At the r²SCAN level, B substituting for Si at the (211) twin boundary in C11b MoSi2 (one solute atom per 0.85 nm²) (remark: not checked against measurements) shows a ΔE_seg for the lowest-energy segregation site, bulk MoSi2 substitutional reference (negative = attractive) of -1.09 eV.